Simulation summary

Q: What does DD-r²SCAN give for an oxygen divacancy in ordered Hf<sub>0.5</sub>Zr<sub>0.5</sub>O<sub>2</sub> (space group Pc) (ordered phase of the alloy, minimum-energy defect configuration at each q) (remark: its two charges lie on unlike sites or axes; not checked against measurements)?
A: The (2+/1+) CTL above the VBM is 4.15 eV, the shift per unit pressure of the (+2/+1) defect level measured from the valence band edge, E<sub>T</sub> − E<sub>V</sub> is -5 meV/GPa and the ∂(E<sub>CBM</sub> − ε(+2/+1))/∂P is 18 meV/GPa.

Q: What does r2SCAN meta-GGA give for an O vacancy near the interface of SiO2 on Si0.5Ge0.5(001) strained to Si (2.7 Å into the amorphous SiO2 from interface 1, at a site bonded to 2 Si) (remark: one site in one model; shallow levels aren't counted)?
A: The stable charge state for E<sub>F</sub> from E<sub>V</sub> to E<sub>C</sub> in Si<sub>0.5</sub>Ge<sub>0.5</sub> is 0.00 e.

Task: estimate the HISS + transition-state theory with r²SCAN prefactors result for H interstitial in amorphous In-Ga-Zn-O (In:Ga:Zn = 1:1:4) (156-atom supercell, sample 4) (remark: a learned potential made the glass; the activation energy is too high, to judge by measurements).
Answer: activation energy of diffusion for the defect in the +1 charge state, 100–400 °C 1.28 eV and log10 of the pre-exponential factor of the diffusion coefficient in cm²/s, q = +1, from 100 to 400 °C -0.8

Q: What does B3LYP-D4/C-PCM give for TS3 (In(OH)<sub>2</sub>(H<sub>2</sub>O)-SbH<sub>2</sub> + H<sub>3</sub>PO<sub>4</sub>, In–Sb cleavage path, InSb cluster model, aq.) (3 further explicit waters, etchant at 1 mol/L, a path on which the metal first binds the new group; at this point: In-Sb breaks)?
A: The In–Sb_LG distance (LG: leaving group) is 3.722 angstrom and the imaginary frequency magnitude is 38 1/cm.

Task: estimate the transition-state theory on rev-vdW-DF2//r²SCAN+rVV10 result for the reaction O-H* + AlMe3 → O-AlMe2* + CH4 (first ligand exchange) on hydroxylated α-Al<sub>2</sub>O<sub>3</sub>(0001) with 15.3 bridging OH/nm² (1.37 nm² slab cell) (remark: r2SCAN+rVV10 missed its lab check on barriers).
Answer: log10(rate/s⁻¹) per free site from the gas at 1 Torr, 300 °C 4.2, log10(rate/s⁻¹) per free site from the gas at 1 Torr, 400 °C 3.3, log10 of the rate coefficient in s⁻¹ for crossing the barrier out of the adsorbed state at 100 °C 3.0, log10 of the rate coefficient in s⁻¹ for crossing the barrier out of the adsorbed state at 200 °C 5.0, log10 of the rate coefficient in s⁻¹ for crossing the barrier out of the adsorbed state at 300 °C 6.3 and log10 of the rate coefficient in s⁻¹ for crossing the barrier out of the adsorbed state at 400 °C 7.3

Q: What does r2SCAN meta-GGA give for the zinc–vacancy pair in diamond cubic Si (most stable geometry for each charge state) (remark: the spin is unsure)?
A: The relaxation volume for q = -2, E<sub>F</sub> at the VBM is -10.7 Å^3, the relaxation volume (charge state -2, electron reservoir at the CBM) is -5.1 Å^3, the gradient of formation energy against tensile biaxial strain, (001) plane, charge -2, p-type limit (E<sub>F</sub> at VBM) is 82 meV/%, the strain sensitivity of the defect formation energy under [110] uniaxial tensile stress, signed minimum over orientations (q = -2, Fermi level at VBM) is 14 meV/% and the max ∂E<sub>form</sub>/∂ε for [110] uniaxial stress, tension positive, maximum taken over orientations, charge state q = -2, ε<sub>F</sub> = VBM is 63 meV/%.

Task: estimate the scalar-relativistic Hartree-Fock result for an isolated Rb⁰–Lu⁰ atom pair (zero of energy at infinitely separated atoms, lowest electronic state obtained) (remark: not checked against measurements).
Answer: interaction potential at an internuclear distance of 0.8 Å 549.5 eV, interaction potential at an internuclear distance of 0.9 Å 346.1 eV, interaction potential at an internuclear distance of 1 Å 224.5 eV, interaction potential at an internuclear distance of 1.1 Å 150.0 eV, interaction potential at an internuclear distance of 1.2 Å 102.3 eV and interaction potential at an internuclear distance of 1.3 Å 71.01 eV

Q: What does r²SCAN+rVV10 give for the reaction HfCp(NMe2)3 → Hf(C5H5)(NMe2)2* + NMe2* (HfCp(NMe2)3 = (cyclopentadienyl)tris(dimethylamido)hafnium) at a full inhibitor layer of hexanethiol (bound by HexSH → C6H13S* + ½ H2; 5.7 per nm²) on bare Ru(0001) (1.57 nm² cell) (remark: not checked against measurements; a structure isn't fully relaxed; a surface atom is drawn up, over an unknown barrier; from a constrained structure, not a true saddle; the inhibitors move aside, over an unknown barrier)?
A: The apparent barrier (transition state vs. separated reactants) is 6.84 eV, the ΔE‡ (from the adsorbed state) is 7.32 eV and the inhibitor-induced shift in transition-state energy (inhibited minus uninhibited surface, each at its best site) is 9.33 eV.

Task: estimate the DFT (PBEsol) result for wz-GaN with a cation-site La concentration of 16.7% ((0001) film, +2% biaxial strain, one Ga<sub>40</sub>La<sub>8</sub>N<sub>48</sub> SQS) (remark: not checked against measurements).
Answer: static relative permittivity ε<sub>r</sub> normal to c at constant strain 14.08 and static k value along c at fixed strain 15.83

Task: estimate the rev-vdW-DF2//r²SCAN+rVV10 result for the reaction Br* + H* → HBr(g) (recombinative desorption) at the two atoms of one dimer (Ge-Br and Ge-H) on otherwise Cl-terminated Si(001)-(2×1) (periodic cell with a 2.36 nm² cross section) (remark: r2SCAN+rVV10 missed its lab check on barriers).
Answer: energy barrier 1.48 eV, reverse barrier from the adsorbed products 0.18 eV and overall barrier height including desorption, max(E<sub>j</sub> − E<sub>i</sub>) over all states i and later states j 1.98 eV

Q: What does PBEsol on r²SCAN+rVV10 geometries give for a periodic (110) heterostructure of rutile-structured TiO<sub>2</sub> and ZrO<sub>2</sub> (alternating 2 and 1 cation layers, zero stress, space group P-1, ideal rutile axes with a ≤ b) (remark: not checked against measurements; the rutile cell can't hold a distortion that may lower it)?
A: The average a-axis dynamical effective charge of oxygen is -2.77 e, the avg. O Born effective charge (BEC, bb component) is -2.75 e and the ⟨Z*<sub>cc</sub>⟩ of O is -3.37 e.

Task: estimate the rev-vdW-DF2 with HSE06 band edges result for an aluminum interstitial defect in α-quartz GeO<sub>2</sub> (chemical potentials referenced to the elemental phases) (remark: a lower state may be missing; not checked against measurements).
Answer: defect formation energy with E<sub>F</sub> halfway between the VBM and CBM -2.94 eV and stable charge state q at midgap E<sub>F</sub> 1 e

Q: What does optB88-vdW//rev-vdW-DF2 give for Mo(110) with adsorbed HCOOH (remark: the same calculation in rev-vdW-DF2 missed its lab check on binding energies)?
A: The harmonic Gibbs free energy of adsorption at 10 Pa and 200 °C is -0.40 eV, the harmonic Gibbs free energy of adsorption at 10 Pa and 300 °C is -0.13 eV and the harmonic Gibbs free energy of adsorption at 10 Pa and 400 °C is 0.14 eV.

Q: What does r2SCAN meta-GGA give for a Zn atom (neighbours O at 1.90, 1.97 and 2.02 Å; nearest metal Zn at 2.73 Å; 1.57 Å from the defect) with the most spin in its sphere at an O vacancy (charge +1; the missing O was bonded to 1 In and 3 Zn; nearest metals Zn at 1.6 Å, Zn at 1.9 Å, In at 2.5 Å, Zn at 3.2 Å and Zn at 3.5 Å) in amorphous phase of In-Ga-Zn-O with 2:1:2 cation stoichiometry (remark: not checked against measurements; a learned potential made the glass; the isotropic part lacks core polarization; this form is never the stable one in HSE06)?
A: The isotropic HFCC of ⁶⁷Zn is 313 MHz, the smallest-magnitude principal value of the ⁶⁷Zn hyperfine tensor is 301 MHz, the intermediate-magnitude principal value of the ⁶⁷Zn hyperfine tensor is 303 MHz and the largest-magnitude principal value of the ⁶⁷Zn hyperfine tensor is 335 MHz.

Q: What does PBEsol ΔSCF on r²SCAN+rVV10 geometries give for a P atom (bonded to 3 H, and to Ni of the surface) of intact adsorbed PH3 on clean NiAl(110) surface (surface coverage 1.08 nm⁻²) (remark: not checked against measurements)?
A: The ΔE<sub>B</sub>(P 2p3/2) relative to P bound to 3 H in PH<sub>3</sub>(g), with the adsorbate-free work function φ added to the Fermi-referenced E<sub>B</sub> is -1.37 eV.

Q: What does HSE06 on r²SCAN geometries give for a Zn atom (bonded to 4 O; to 5 O without the defect; 2.66 Å from the defect) at an O vacancy holding two H (charge +2; as one H on metal and a hydroxyl; the missing O was bonded to 4 In; nearest metals In at 1.9 Å, In at 2.2 Å, In at 2.3 Å, In at 2.3 Å and Zn at 3.5 Å) in non-crystalline In-Zn oxide of metal composition In:Zn = 1:1 (remark: such values missed their lab check; a learned potential made the glass)?
A: The ⁶⁷Zn quadrupolar coupling constant C_Q is -27.7 MHz.